Calculated properties

When Hf substituting for Sc (Hf_Sc) in TiSc₂B₆ (P3̄1m) (1 in every 12 substituted) is calculated with HSEsol, the D(E) averaged from about 0.4 eV below to about 0.4 eV above EF is 0.204 states/eV per atom. When PrLi₃Sb₂ (P3̄m1) is calculated with HSE03, the computed energy gap is 0.00 eV. When a B3 AlAs(110) slab (8.0 Å slab) is calculated with PBEsol+D3(BJ), the IP is 5.38 eV. As measured, AlAs (F-43m) has an ionisation energy of 6 eV. When a GeSi₆C(112̄0) slab (R3m) (5.5 Å slab) is calculated with r²SCAN, the work function φ is 5.09 eV. When Ti2MnIr2CoAl2 (P-4m2) is calculated with BEEF-vdW (remark: doubtful), the D(E) averaged from about 0.4 eV below to about 0.4 eV above EF is 0.483 states/eV per atom, the spin polarisation of the electronic states near the Fermi level is 56.26 % and the maximum site-projected spin moment is 0.697 Bohr magnetons. When Ga₄SeSTe₄ (Cm) is calculated with PET-OMat-S (machine-learned potential), the formation enthalpy is -0.41 eV atom⁻¹. When AlAuTi (F4̄3m) is calculated with PET-OMAD-S (machine-learned potential), the K0 is 134 GPa. When a neutral missing Y atom (v_Y) in YMg₃ (Pm3̄m) (32-site supercell, μ_Y at the Y-rich limit) is calculated with PET-OMat-S (machine-learned potential), the defect formation enthalpy ΔHf is 1.66 eV. We ran r²SCAN on an AgNiLaSi₂(100) slab (P4/nmm) (8.3 Å slab) and found that its work function φ is 3.91 eV. We ran r²SCAN on the (11-20) surface of SrAu2AgZn2 (P-3m1) (6.7 Å film) and found that its avg. NN distance rNN is 2.723 angstrom, its vertical distance between the film's topmost and bottommost nuclei is 4.449 angstrom and its shortest interatomic distance d_min is 2.556 angstrom. We ran LDA on a (110) slab of GaCuY₂ (approximately 7 Å thick) and found that its work function φ is 3.86 eV. We ran BEEF-vdW on a BiLuO₃(112̄0) slab (R3c) (11.8 Å slab) (remark: doubtful: it includes the strain energy of another functional's geometry) and found that its specific surface energy is 0.99 J/m2.